Calculated properties

Formula; System; Method; Remark; Result
non-crystalline In–Ga–Zn oxide with [In]:[Ga]:[Zn] = 1:3:2; "O atom (bonded to 2 In, 1 Ga and 1 Zn; to 1 In, 1 Ga and 1 Zn without the defect; 3.44 Å from the defect) at interstitial H (charge -1; as a hydroxyl; nearest metals Ga at 2.4 Å, Zn at 2.5 Å, In at 3.1 Å, Ga at 3.4 Å and Zn at 3.7 Å)"; LAK on r²SCAN geometries; "such values missed their lab check; a learned potential made the glass; it may ionize in a larger cell; metals trap two of the electrons, and in HSE06 such forms are almost never as stable as charge +1"; quadrupole coupling C_Q of ¹⁷O -1.78 MHz
InGaZnO4 in a low-density amorphous state at 4.75 g/cm³; O atom (bonded to 2 In, 1 Ga and 1 Zn at 1.90 to 2.42 Å), pristine structure from quench run 5; LAK on r²SCAN geometries; "such values missed their lab check; a learned potential made the glass"; quadrupole coupling C_Q of ¹⁷O -2.84 MHz
amorphous In-Ga-Zn oxide (In:Ga:Zn = 2:1:2); O atom (bonded to 1 Ga and 3 Zn at 1.84 to 2.12 Å), defect-free, quenched sample 3; HSE06 on r²SCAN geometries; "such values missed their lab check; a learned potential made the glass"; quadrupole coupling C_Q of ¹⁷O -2.82 MHz
amorphous In-Ga oxide (In:Ga = 3:1); "O atom (bonded to 4 In; 3.98 Å from the defect) (the lower in coupling of 2 such) at an O vacancy holding two H (charge +2; as one H on metal and a hydroxyl; the missing O was bonded to 1 In and 2 Ga; nearest metals Ga at 1.7 Å, Ga at 2.2 Å, In at 2.4 Å, In at 3.2 Å and Ga at 3.4 Å)"; DFT (r2SCAN); "such values missed their lab check; a learned potential made the glass; includes a lasting rearrangement of the glass"; "quadrupole coupling C_Q of ¹⁷O -1.34 MHz; field-gradient asymmetry η 0.36"